{"compound": "HfO2(-111) (monoclinic, hydroxylated, 2.3 terminal OH nm⁻² + 2.3 bridging OH nm⁻²)", "system": "Cl atom (in Cl3Zr; bonded to Zr, and to Hf of the surface; one of 2 alike) of reacted ZrCl4 (split into Cl3Zr (on Hf and O) and Cl (on Hf)), coverage 0.76 per nm²", "method": "r²SCAN on r²SCAN+rVV10 geometries", "remark": "other products may be lower", "ground-state partial charge on Cl from Bader analysis [e]": -0.67, "atoms-in-molecules (AIM) charge on Cl with the core vacancy present and its charge counted [e]": 0.04, "adsorbate Bader electron gain in the core-hole state (overstates charge transfer)": 0.23, "max–min spread in initial-state Cl 2p3/2 chemical shifts among like atoms [eV]": 0.19}
{"compound": "bare (100)-oriented silicon surface with asymmetric dimers in a primitive (2×2) pattern", "system": "Cl atom (bonded to Si, and to Si of the surface) of intact adsorbed SiMe3Cl, coverage 0.85 per nm²", "method": "r²SCAN on r²SCAN+rVV10 geometries", "remark": "at best metastable, as a reacted form is lower", "ground-state partial charge on Cl from Bader analysis [e]": -0.77, "atoms-in-molecules (AIM) charge on Cl with the core vacancy present and its charge counted [e]": -0.08, "adsorbate Bader electron gain in the core-hole state (overstates charge transfer)": 0.19}
{"compound": "β-Si3N4(0001) with 6.0 NH2 and 6.0 NH per nm²", "system": "Cl atom (in Cl4H5HfN3Ta; bonded to Ta; Cl-Ta 2.40 Å) of the adsorbed product of the step Hf-N-H* + TaCl5 → Hf-N-TaCl4* + HCl (earlier: HfCl4 binds at N-H and loses Cl as HCl, then NH3 replaces the grafted group's Cl with NH2, releasing HCl (three times)), coverage 0.67 per nm²", "method": "r²SCAN on r²SCAN+rVV10 geometries", "remark": "the product may have lower forms", "ground-state partial charge on Cl from Bader analysis [e]": -0.63, "atoms-in-molecules (AIM) charge on Cl with the core vacancy present and its charge counted [e]": 0.06, "adsorbate Bader electron gain in the core-hole state (overstates charge transfer)": 0.15}
{"compound": "hydroxyl-terminated α-Al2O3(0001) at a bridging OH coverage of 15.3 nm⁻²", "system": "Cl atom (bonded to Al; accepting 2 H bonds from O; one of 2 alike) of intact adsorbed AlMeCl2, coverage 0.73 per nm²", "method": "r²SCAN on r²SCAN+rVV10 geometries", "ground-state partial charge on Cl from Bader analysis [e]": -0.81, "atoms-in-molecules (AIM) charge on Cl with the core vacancy present and its charge counted [e]": 0.01, "adsorbate Bader electron gain in the core-hole state (overstates charge transfer)": 0.11, "max–min spread in initial-state Cl 2p3/2 chemical shifts among like atoms [eV]": 0.13}